First-principles data

Crystal; Symmetry; System; Functional; Result
orthorhombic perovskite BTO; -; [010]–[001] shear strain: +1.5%; DFT-r2SCAN; "average nearest-neighbor distance 2.062 Å; shortest center-to-vertex distance in the Ba coordination polyhedron 2.771 Å; maximum distance from Ba to its first-shell neighbors 2.978 Å"
hexagonal Al2O3 (aluminum oxide); P6_3/mmc, #194; keeping the Ga2O3 lattice; DFT-r2SCAN; "average nearest-neighbor distance 1.942 Å; mean first-shell distance ⟨R⟩ for the Al site 1.982 Å"
cubic ReHf; Pm-3m, #221; keeping the TiRe lattice; DFT-r2SCAN; "average nearest-neighbor distance 2.689 Å; avg. NN distance at the Hf site (8 neighbors) 2.689 Å"
orthorhombic ordered Ga0.75Al0.25P0.5Sb0.5; Amm2, #38; keeping the Ga3AlP2As2 lattice; DFT-r2SCAN; "average nearest-neighbor distance 2.364 Å; avg. NN distance at the Sb site (4 neighbors) 2.505 Å"
cubic AlVO4 (aluminium vanadate); F-43m, #216; (001) plane strained biaxially by +2%, remaining dimensions unchanged; DFT-HSE06; "average nearest-neighbor distance 1.714 Å; shortest center-to-vertex distance in the V coordination polyhedron 1.701 Å; maximum distance from V to its first-shell neighbors 1.701 Å"
orthorhombic ordered PtSi0.25Ge0.75; Pmm2, #25; keeping the Sn4SiGe3 lattice; DFT-r2SCAN; "average nearest-neighbor distance 2.511 Å; avg. NN distance at the Pt site (4 neighbors) 2.527 Å"
rhombohedral GeSi6C; R3m, #160; +2.4% [1-100] uniaxial strain, lateral dimensions fixed; DFT-r2SCAN; "average nearest-neighbor distance 2.204 Å; shortest center-to-vertex distance in the C coordination polyhedron 1.902 Å; maximum distance from C to its first-shell neighbors 1.902 Å"
rhombohedral GaBP2; R3m, #160; (0001) plane strained biaxially by +3%, remaining dimensions unchanged; DFT-r2SCAN; "average nearest-neighbor distance 2.104 Å; shortest center-to-vertex distance in the B coordination polyhedron 1.970 Å; maximum distance from B to its first-shell neighbors 2.188 Å"
CdSe; P42/mnm; +3.6% shear strain between [110] and [001]; DFT-HSE06; "average nearest-neighbor distance 2.632 Å; shortest center-to-vertex distance in the Se coordination polyhedron 2.629 Å; maximum distance from Se to its first-shell neighbors 2.696 Å"
LuScZnIn; I4/mmm; +3% biaxial strain in the (110) plane, other dimensions held; DFT-r2SCAN; "average nearest-neighbor distance 3.042 Å; shortest center-to-vertex distance in the In coordination polyhedron 3.165 Å; maximum distance from In to its first-shell neighbors 3.652 Å"
InGaAl3As5; Imm2; on the lattice of InGaAl3P5; DFT-r2SCAN; "average nearest-neighbor distance 2.390 Å; avg. NN distance at the As site (4 neighbors) 2.407 Å"
cubic AuCu4Hf; F-43m, #216; keeping the HfNi4Au lattice; DFT-r2SCAN; "average nearest-neighbor distance 2.521 Å; avg. NN distance at the Cu site (6 neighbors) 2.386 Å"
tetragonal Al3Zr (zirconium trialuminide); P4/mmm, #123; keeping the Mg3Zr lattice; DFT-r2SCAN; "average nearest-neighbor distance 3.118 Å; avg. NN distance at the Al site (12 neighbors) 3.155 Å"
trigonal AgAlSe2 (silver aluminium selenide); P3m1, #156; +1.5% [1-100] uniaxial strain, lateral dimensions fixed; DFT-HSE06; "average nearest-neighbor distance 2.554 Å; shortest center-to-vertex distance in the Al coordination polyhedron 2.524 Å; maximum distance from Al to its first-shell neighbors 2.658 Å"
normal spinel magnesium aluminum oxide; -; (110) plane strained biaxially by -3%, remaining dimensions unchanged; DFT-r2SCAN; "average nearest-neighbor distance 1.877 Å; shortest center-to-vertex distance in the O coordination polyhedron 1.873 Å; maximum distance from O to its first-shell neighbors 1.899 Å"
trigonal Mg2Ag2Sr3P4; P-3m1, #164; (10-10) plane strained biaxially by +2%, remaining dimensions unchanged; DFT-r2SCAN; "average nearest-neighbor distance 2.762 Å; shortest center-to-vertex distance in the Sr coordination polyhedron 3.191 Å; maximum distance from Sr to its first-shell neighbors 3.742 Å"